Simulation summary

Sc2InS4 (space group No. 12), (40-1) face; r2SCAN; specific surface energy 0.44 J/m²